{"formula": "rhombohedral AlMn3Sc2", "sg": "R-3m, rhombohedral", "case": "Lu incorporated on the Sc sublattice (Lu_Sc), 1 out of 8", "xc": "HSE06", "energy of substitution [eV]": 0.51}
{"formula": "LaRh2Zn3", "sg": "P6/mmm", "xc": "vdW-DF2", "near-Fermi-level density of states (DOS, window half-width ≈ 0.4 eV) [states/eV per atom]": 0.500}
{"formula": "Co3Pd", "sg": "P4/mmm", "case": "neutral Pd vacancy, 32-atom cell", "xc": "r2SCAN", "near-Fermi-level density of states (DOS, window half-width ≈ 0.4 eV) [states/eV per atom]": 0.801, "electron spin polarization in an energy window around E_F [%]": -66.05, "total magnetization of the cell [μB]": 48.11, "maximum local spin moment [μB]": 2.090}
{"formula": "CuS2C2O6F6", "sg": "P-1", "xc": "HSE06+D3(BJ)", "calculated bandgap energy [eV]": 3.89}
{"formula": "CrRh", "sg": "P4/mmm", "case": "(110) surface, 5.5 Å film", "xc": "HISS", "E_vac − E_F [eV]": 4.35}
{"formula": "triclinic AlAg7", "sg": "P-1, triclinic", "case": "neutral Ag vacancy (V_Ag) (site 4 of 4), 24-atom simulation cell, Ag-rich chemical potentials", "xc": "PET-OMAD-S (machine-learned potential)", "formation energy E_f [eV]": 0.89}
{"formula": "NbRhCo4", "sg": "F-43m", "case": "neutral Rh-on-Nb antisite, 24-atom cell", "xc": "PBEsol", "near-Fermi-level density of states (DOS, window half-width ≈ 0.4 eV) [states/eV per atom]": 1.333, "electron spin polarization in an energy window around E_F [%]": -50.24, "total magnetization of the cell [μB]": 25.78, "maximum local spin moment [μB]": 1.571}
{"formula": "IrSbP", "sg": "P21/c", "xc": "PBEsol", "enthalpy of formation [eV/atom]": -0.61}
{"formula": "SrI2", "sg": "R-3m", "case": "sheet, 3 layers", "xc": "GW (G0W0@r²SCAN)", "calculated E_g^dir [eV]": 6.503}
{"formula": "(1 1 0)-oriented tetragonal YMg2Sr surface", "sg": "P4/mmm, tetragonal", "case": "13.9 Å thick", "xc": "LDA", "near-Fermi-level density of states (DOS, window half-width ≈ 0.2 eV) [states/eV per atom]": 1.312}
{"formula": "hexagonal In5Ba3", "sg": "P6_3/mmc, hexagonal", "case": "Pb incorporated on the In sublattice (Pb_In) (3-fold site), 1 out of 20", "xc": "r2SCAN", "lattice parameter along the a axis [angstrom]": 6.371, "c lattice constant [angstrom]": 15.55, "⟨d⟩ from the doped site to its 3 NNs [angstrom]": 3.138, "volume change per atom [%]": 0.157}
{"formula": "(11-20)-oriented trigonal Pt2YSrP2 surface", "sg": "P-3m1, trigonal", "case": "8.2 Å thick", "xc": "HSE06", "near-Fermi-level density of states (DOS, window half-width ≈ 0.2 eV) [states/eV per atom]": 0.331}
{"formula": "tetragonal RuCaAsF", "sg": "P4/nmm, tetragonal", "xc": "vdW-DF3-opt1", "remark": "doubtful: it includes the strain energy of another functional's geometry", "enthalpy of formation [eV/atom]": -1.94}
{"formula": "orthorhombic WMoSr4O8", "sg": "Cmmm, orthorhombic", "xc": "r2SCAN", "volume [Å³/atom]": 14.4}
{"formula": "Sr6HfO8", "sg": "Fm-3m", "case": "Br substituting for O (6-fold site), 12.5% Br", "xc": "PBEsol", "⟨d⟩ from the doped site to its 6 NNs [angstrom]": 3.115, "volume change per atom [%]": 19.33}
{"formula": "trigonal Zn3SSe2", "sg": "P3m1, trigonal", "xc": "HSE06", "calculated width of the largest electronic gap close to E_F [eV]": 2.542, "calculated energy gap between occupied and unoccupied states [eV]": 2.542}